Calculated properties

reaction Mo((CH3)3CN)2(N(CH3)2)2* → Mo((CH3)3CN)(N(CH3)2)2* + (CH3)3CN* on Si-terminated tetragonal MoSi2(112) precovered with 4.8 Cl per nm², slab area 1.65 × 10⁻¹⁴ cm² per cell; r²SCAN+rVV10//rev-vdW-DF2 (remark: the same calculation in rev-vdW-DF2 missed its lab check on clean surfaces' barriers; the surface itself rearranges; the layer rearranges into a higher form than its reference, and a lower one may exist; only an estimate, as no saddle converged); activation barrier relative to the adsorbed reactant 2.62 eV; transition-state level on the energy profile, with the gas-phase reactant as zero 0.34 eV
sapphire (Al<sub>2</sub>O<sub>3</sub>), substitutional Pd impurity at the Al site, charge -2, spin 1/2, about C1 symmetry, nucleus: Pd with 6 O at 2.07 to 2.43 Å, part of the defect and with the most spin; hybrid DFT (HSE06) (remark: transition-metal guests' couplings missed their lab check; the orbital term is left out, and may be large); Pd-105 hyperfine principal value with the smallest modulus 16.4 MHz; intermediate-magnitude principal value of the ¹⁰⁵Pd hyperfine tensor 125 MHz; largest-magnitude eigenvalue of the ¹⁰⁵Pd hyperfine tensor A 174 MHz; core-polarization part of the isotropic ¹⁰⁵Pd hyperfine coupling 26.5 MHz
the aqueous cleavage of the Ti-O bond of Ti(OH)F2-OTi(OH)3 (a cluster model of TiO2) by H3PO4, 3 further explicit waters, etchant at 1 mol/L, a path on which the metal first binds the new group; B3LYP-D4/C-PCM (remark: this method missed its lab check; the metal has fewer neighbors than in many solids, so may react far more easily than its film; the metal may hold too few waters; ωB97M-V's barriers on metals are below measured ones; forms with a further bridge, which can be much lower, were left out); free-energy increase ΔG at 25 °C between the two states identified by ωB97M-V as setting the barrier 52.1 kJ mol⁻¹
gaseous Al2(hmds)2(Me)2(NH2)2 in the saturated vapor over solid Al2(hmds)2(Me)2(NH2)2, molecular solid, space group: P21/c, formula units per primitive cell: 2, packing: hypothetical, from the Ga analog; r²SCAN-D4//rev-vdW-DF2 (remark: the same calculation in rev-vdW-DF2 missed its lab check on differences between like compounds; melting and decomposition are ignored; this method overstates metal-organics' vapor pressures, on average over tenfold; a very soft mode may overstate the entropy and pressure); vapour-phase mole fraction at the temperature where the vapour pressure reaches 1 Torr 1
the reaction Al(CH3)2Cl* → Al(CH3)2* + Cl* on Al-terminated Al3Ti(110) precovered with 3.6 N(CH3)2 per nm², 1.4 nm² cell; harmonic transition-state theory on r²SCAN+rVV10//rev-vdW-DF2 (remark: the same calculation in rev-vdW-DF2 missed its lab check on clean surfaces' barriers; the layer rearranges into a higher form than its reference, and a lower one may exist; any barrier to entering the layer is left out; may be too fast, as any rise to the separated fragments isn't counted); log₁₀ of the reaction probability per gas-surface collision at 300 °C, without blocking by the layer -5.2
the product complex of the gas-phase ligand exchange WH(CH3)5 + BH3 → WH2(CH3)4 + BH2CH3, singlet; ωB97X-D3(BJ); separation of the boron and carbon atoms between which the reaction forms a bond 1.57 Å; Mayer bond order of the B–C bond formed in the reaction 1.26
amorphous InGaZnO<sub>4</sub> quenched at 3 K/ps, O atom (neighbours Ga at 1.91 Å (which has 5 O), In at 2.09 Å (6 O), Zn at 2.09 Å (5 O), In at 2.29 Å (6 O)), pristine, quenched model 5, 1 eV broadening, energies calibrated against the measured ZnO peak; r²SCAN with a full core hole (remark: such values missed their lab check; a learned potential made the glass); rising-edge energy at 0.25 Mb in the O K-edge absorption spectrum 532.20 eV; intensity-weighted mean energy of the O K-edge absorption (528–548 eV) 538.50 eV; O K-edge NEXAFS peak position (1st of 3) 534.8 eV; E<sub>peak</sub> (O K-edge XAS, 2nd of 3 peaks) 537.5 eV; O K-edge XANES peak position (peak 3 of 3) 540.0 eV
amorphous multicomponent oxide with In, Ga and Zn cations in a mole ratio of 10:1:1, In atom (neighbours O at 2.01, 2.05, 2.09 and 2.09 Å; nearest metal In at 3.27 Å; 6.77 Å from the defect) at an O vacancy holding one H (charge 0; as H on metal; the missing O was bonded to 2 In and 1 Ga; nearest metals Ga at 2.1 Å, In at 2.4 Å, In at 2.8 Å, In at 3.2 Å and In at 3.5 Å); HSE06 on r²SCAN geometries (remark: not checked against measurements; a learned potential made the glass; it may ionize in a larger cell; this method's Ga and In couplings were 30 to 70% too small in two measured radicals; the isotropic part lacks core polarization; this form is never the stable one in HSE06); A<sub>iso</sub>(¹¹⁵In) 159 MHz; ¹¹⁵In HFCC (smallest-magnitude principal component) 154 MHz; intermediate-magnitude principal value of the ¹¹⁵In hyperfine tensor 154 MHz; principal hyperfine parameter A<sub>ii</sub> of ¹¹⁵In (largest in magnitude) 168 MHz
amorphous multicomponent oxide with In, Ga and Zn cations in a mole ratio of 1:4:1, O atom (bonded to 2 Ga and 1 Zn; 2.96 Å from the defect) at an O vacancy (charge 0; the missing O was bonded to 2 Ga and 1 Zn; nearest metals Ga at 1.5 Å, Ga at 1.6 Å, Zn at 2.2 Å, Zn at 3.6 Å and Zn at 3.6 Å); DFT (r2SCAN) (remark: such values missed their lab check; a learned potential made the glass); ¹⁷O quadrupole coupling constant (C_Q) 6.25 MHz; η (EFG) 0.69
amorphous indium zinc oxide with an atomic In:Zn ratio of 1:3, Zn atom (bonded to 4 O at 1.96 to 2.04 Å) (the higher in coupling of 2 such), sample 6, generated by quenching, no defect introduced; r²SCAN with semicore states (remark: such values missed their lab check; a learned potential made the glass); ⁶⁷Zn NMR quadrupolar coupling parameter C_Q 11.3 MHz
substitutional Na on the Nb site in amorphous Ni<sub>60</sub>Nb<sub>40</sub>, averaged over sites; RPBE on r²SCAN geometries (remark: the same calculation in r2SCAN missed its lab check; a learned potential made the glass; only 1 site gave a value; sites were chosen for an easy hop of the host's atom); excess activation energy of vacancy-mediated hopping over Nb's own (hop barrier difference less vacancy binding) -0.56 eV
wurtzite Zn0.67Mg0.33O with Li on 4.17% of the cation sites and compensating vacancies on 2.08% of the O sites, stress-free, one quasi-random Zn30Mg16Li2O47 cell; HSE06 on r²SCAN+rVV10 geometries (remark: this method missed its lab check); calculated E<sub>g</sub> (counting any defect levels) 3.23 eV
SiH<sub>3</sub>Cl* → SiH<sub>2</sub>Cl* + H* on O-precovered, Si-terminated tetragonal WSi<sub>2</sub>(112) (12.9 O/nm²), slab area 1.24 × 10⁻¹⁴ cm² per cell; harmonic transition-state theory on rev-vdW-DF2 (remark: this method missed its lab check on clean surfaces' barriers; the surface itself rearranges; it may split as it lands; may include a further rebuilding of the surface); log10(k<sub>f</sub>/s⁻¹) at 200 °C -0.5; log10(k<sub>f</sub>/s⁻¹) at 300 °C 1.7; log10(k<sub>f</sub>/s⁻¹) at 400 °C 3.3
2H-AlN, C-Ca pair (C<sub>N</sub>–Ca<sub>Al</sub>), spin-1/2 defect with charge -1 in a roughly C_3v configuration; DD-PBE0 on HSE06 geometries; total aluminum spin population 0.05 electrons; total carbon spin population 0.71 electrons; total calcium spin population 0.09 electrons; total nitrogen spin population 0.15 electrons
fluorinated wurtzite ZnO(0001) with 5.6 bridging F per nm², etch step *ZnF + HF(g) → *ZnF-F + H (on 1 O), where F is shared with Zn and Zn (HF splitting its H-F bond), one Zn whose initial neighbour distances are O 1.93, O 1.93, O 1.94, F 2.07 Å, in a 1.08 nm² cell; rev-vdW-DF2//r²SCAN+rVV10 (remark: not checked against measurements; other bonds change too; the polar slab has an unscreened field); E<sub>product</sub>,min − E<sub>reactants</sub> for the same dissociation, product bonding not necessarily as written -0.70 eV
added carbon atom in amorphous Ti<sub>42</sub>C<sub>17</sub>N<sub>41</sub>, one simulation cell, top saddle of the lowest-energy percolating diffusion path, with C at 1.36 Å and Ti at 2.00, 2.01, 2.22 Å, ZPE neglected; DFT (r2SCAN) (remark: not checked against measurements; the glass itself settled at a saddle, which makes this unsure; an unconverged hop may be higher; exchange with the host's own atoms wasn't searched, and may be easier; for H in metallic glasses such barriers are mostly above the measured ones; a learned potential made the glass); activation energy of permeation per atom, from diamond 3.43 eV
rock-salt TaC, Au–vacancy pair moving on the Ta sublattice, path: the lowest for long-range travel; RPBE (remark: a rival form or path lies close; not checked against measurements); lowest eigenvalue of the saddle-point elastic dipole tensor relative to the orientation-averaged ground state (positive for lattice expansion) 2.8 eV; ΔP<sub>2</sub> (ΔP<sub>1</sub> ≤ ΔP<sub>2</sub> ≤ ΔP<sub>3</sub>), principal values of the saddle-point elastic dipole minus the orientation-averaged ground-state dipole, positive = expansive 5.5 eV; largest eigenvalue of ΔP<sub>ij</sub> = P<sub>ij</sub>(saddle) − ⟨P<sub>ij</sub>(ground state)⟩ averaged over orientations (positive for lattice expansion) 11.7 eV
α-cristobalite SiO<sub>2</sub>(101) with a single-silanol density of 4.9 nm⁻², band of the scissor of CH2 bonded to C and N (mixed with the scissor of CH2 bonded to two C; 3 modes per cell) at the reacting site after the step O-H* + SiMe3(NC4H8) → O-SiMe2(NC4H8)* + CH4, computational cell 1.6 nm² in area; r²SCAN+rVV10 (remark: not checked against measurements; the product may have lower forms); IR band intensity per simulation cell (electric field along the surface normal) 1.0 km/mol
fragmentation of surface-bound SiI<sub>3</sub>OCH(CH<sub>3</sub>)<sub>2</sub> into surface-bound CH<sub>3</sub>CH(CH<sub>3</sub>)O and SiI<sub>3</sub> on the Si-terminated (021) plane of C49-type TiSi<sub>2</sub> (a shortest, b longest); r²SCAN+rVV10//rev-vdW-DF2 (remark: the same calculation in rev-vdW-DF2 missed its lab check; only an estimate, as no saddle converged; further bonds break past the saddle); activation barrier relative to the adsorbed reactant 0.26 eV; transition-state level on the energy profile, with the gas-phase reactant as zero -0.44 eV
amorphous multicomponent oxide with In, Ga and Zn cations in a mole ratio of 3:1:2, O atom (bonded to 2 In and 1 Zn; 3.19 Å from the defect) at an O vacancy holding one H (charge -1; as H on metal; the missing O was bonded to 1 In and 3 Zn; nearest metals Zn at 1.7 Å, Zn at 1.9 Å, In at 2.0 Å, Zn at 2.1 Å and Zn at 3.3 Å); DFT (r2SCAN) (remark: not checked against measurements; a learned potential made the glass; it may ionize in a larger cell; metals trap two of the electrons, and in HSE06 such forms are almost never as stable as charge +1; without the cell's charged background, about 0.2 eV higher per unit of positive charge; with the core hole its sign may differ); initial-state oxygen 1s core-electron binding energy minus its mean value in the film without defects 0.06 eV; ΔE<sub>B</sub>(O 1s, initial state) with respect to the same site in the defect-free cell 0.03 eV
zinc-blende InP (space group F-43m), interstitial P, net spin 0 μB at charge +3 and 1 μB at charge +2; DD-r²SCAN (remark: one charge is never the lowest (negative U); such values missed their lab check); energy released on relaxing charge state +3 from the equilibrium geometry of charge state +2 to its own 0.59 eV; energy released on relaxing charge state +2 from the equilibrium geometry of charge state +3 to its own 0.77 eV
rupture of the Si–F bond on acid (H<sub>3</sub>O⁺) hydrolysis of Si(OH)<sub>3</sub>-F in water, no explicit water beyond the model, etchant concentration 1 mol·L⁻¹, associative mechanism; ωB97M-V/SMD//B3LYP-D4 (remark: this method missed its lab check; with so few waters the barrier may be far off); Gibbs free energy barrier at 25 °C (largest rise from the reactants or any preceding minimum) 140.1 kJ mol⁻¹; decadic logarithm of the Eyring–Polanyi rate per bond in s⁻¹ at 25 °C with etchant at 1 mol dm⁻³ -11.8; dilute-limit log k at 25 °C (k = second-order Eyring rate constant per bond in M⁻¹ s⁻¹) -11.8
Al(C2H5)3Cl* + RuCl3* → Al(C2H5)2Cl* + Ru(C2H5)Cl3* step on the (110) surface of RuAl with mixed Al/Ru termination; harmonic transition-state theory on r²SCAN+rVV10//rev-vdW-DF2 (remark: the same calculation in rev-vdW-DF2 missed its lab check on barriers; the barrier may be far too high, as the path may not begin at the reactant's lowest pose; no saddle, as the path falls straight to the products; the slab's lower magnetic state isn't used); log10 of the site-normalized backward rate constant in s⁻¹ at unit coverages, 300 °C -5.7
bare (010) surface of NiSi (space group Pnma, b < a and b < c), surface Ni atom (bonded to 4 Si, and to I and Hf of the adsorbate; 0.2 Å above the adsorbate-free surface's top heavy atom) beside reacted HfI4 (split into HfI2 (on Ni and Si), I (on Ni) and I (on Si)), surface coverage 0.89 nm⁻²; PBEsol ΔSCF on r²SCAN+rVV10 geometries (remark: its lab check passed, but had no case like this; the thin slab distorts; the surface is metastable, as it has a lower form; other products may be lower); ΔBE(Ni 2p3/2) vs. the substrate peak -0.68 eV
reaction Co(cyclo[C(CHCH3)CHCHCHCH])(EtCp)* → Co(EtCp)* + cyclo[C(CHCH3)CHCHCHCH]* on Si-terminated CoSi2(111) precovered with 16.1 Si per nm², slab area 1.49 × 10⁻¹⁴ cm² per cell; harmonic transition-state theory on optB88-vdW//rev-vdW-DF2 (remark: the same calculation in rev-vdW-DF2 missed its lab check on clean surfaces' barriers; DFT didn't follow the whole path); log10(k<sub>f</sub>/s⁻¹) at 200 °C -2.6; log10(k<sub>f</sub>/s⁻¹) at 300 °C 0.3; log10(k<sub>f</sub>/s⁻¹) at 400 °C 2.4; log10 of the site-normalized backward rate constant in s⁻¹ at unit coverages, 300 °C -11.6
zinc-blende CdTe (space group F-43m), Pt interstitial defect, Δμ<sub>i</sub> = 0 for all elements, relative to the elemental phases; r²SCAN+rVV10 with HSE06 band edges (remark: a lower state may be missing; not checked against measurements); E<sub>form</sub> (E<sub>F</sub> at midgap) 1.51 eV; lowest-formation-energy charge state at midgap 0.00 e
4H-SiC, B-Ga pair (B<sub>Si</sub>–Ga<sub>Si</sub>), 4H polytype, charge -1, spin 1/2, on the hexagonal site of Si and the hexagonal site of Si, about C1 symmetry, nucleus: C with 4 Si at 1.88 to 1.89 Å, 2.96 Å from the atom with the most spin; hybrid DFT (HSE06); isotropic ¹³C hyperfine coupling constant 8.45 MHz; dipolar part of the ¹³C hyperfine interaction, (A∥ − A<sub>iso</sub>)/2 6.85 MHz; net spin within the atom's Voronoi cell 0.059 electrons; s-orbital spin population in the atom's PAW sphere 0.002 electrons; net p-electron spin within the atom's projector augmented-wave sphere 0.037 electrons
clean GaAs(110), reaction CCl4(g) → CCl3* + Cl* (dissociative adsorption; CCl3 goes to the As atom and Cl to the Ga atom) at two bonded surface atoms (bare Ga and bare As), 1.35 nm² cell; r²SCAN+rVV10; length of the newly formed C-As bond in the product 2.03 Å; length of the newly formed Cl-Ga bond in the product 2.18 Å
amorphous multicomponent oxide with In, Ga and Zn cations in a mole ratio of 3:1:1, O atom (bonded to 3 In; 3.83 Å from the defect) at an O vacancy (charge 0; the missing O was bonded to 4 In; nearest metals In at 1.8 Å, In at 1.9 Å, In at 2.3 Å, In at 2.8 Å and Zn at 3.8 Å); DFT (r2SCAN) (remark: not checked against measurements; a learned potential made the glass; the structure isn't a minimum in HSE06; includes a lasting rearrangement of the glass; with the core hole its sign may differ); initial-state oxygen 1s core-electron binding energy minus its mean value in the film without defects -0.21 eV; ΔE<sub>B</sub>(O 1s, initial state) with respect to the same site in the defect-free cell -0.07 eV
the gas-phase protolysis Rh(Me-amd)(CO)2 + PH3 → Rh(PH2)(CO)2 + HMe-amd, HMe-amd: N,N'-dimethylacetamidine, Me-amd: N,N'-dimethylacetamidinate; ωB97M-V//ωB97X-D3(BJ); Eckart tunneling correction factor for the highest transition state at 100 °C 1; Eckart tunneling correction factor for the highest transition state at 200 °C 1; Eckart tunneling correction factor for the highest transition state at 300 °C 1; Eckart tunneling correction factor for the highest transition state at 400 °C 1
hydroxylated monoclinic HfO<sub>2</sub>(001) surface (7.6 bridging OH/nm²), C atom (bonded to H and 2 C) of intact adsorbed hexafluoroacetylacetone (enol), surface coverage 0.95 nm⁻²; r²SCAN ΔSCF on r²SCAN+rVV10 geometries (remark: its lab check passed, but had no case like this; at best metastable, as a reacted form is lower); C 1s binding energy (referenced to the vacuum level of the adsorbate-free surface, calibrated to one measured line) 289.51 eV
H-covered Si(001)-2×1, strained by −3.0% in its plane, neutral In atom on Si's site, 2.22 nm² cell; r²SCAN+rVV10 (remark: its k-points omit Γ, so the gap may be too wide); calculated gap of the thin slab with its surface states (with In in the fourth atomic layer (between the dimer rows)) 0.13 eV; calculated gap of the thin slab with its surface states (with In in the fourth atomic layer (under a dimer row)) 0.12 eV